First-principles data

We ran optB88-vdW//rev-vdW-DF2 on MoO2Cl2* dissociation to MoO2Cl* + Cl* on H/Mo(110) with 5.3 H atoms/nm² (A = 1.12 nm²) (remark: the same calculation in rev-vdW-DF2 missed its lab check on clean surfaces' barriers) and found that its TS energy vs. gas-phase reactant is -4.43 eV and its coverage-induced shift of the transition-state energy from its clean-surface value, both relative to the gas phase is 0.04 eV.
We ran optB88-vdW//rev-vdW-DF2 on the reaction Ru(acac)2(CO)2* → Ru(CH3C(O)CHC(CH2)O)(acac)(CO)2* + H* on Ru(0001) precovered with 12.6 Si per nm² (1.59 nm² cell, acac: acetylacetonate) (remark: the same calculation in rev-vdW-DF2 missed its lab check on clean surfaces' barriers; the layer has a lower arrangement that the search missed; the barrier may be far too high, as the path may not begin at the reactant's lowest pose; the surface itself rearranges; the layer rearranges into a lower form than its reference; the search may have missed a lower arrangement of the layer; only an estimate, as no saddle converged) and found that its TS energy vs. gas-phase reactant is -0.27 eV.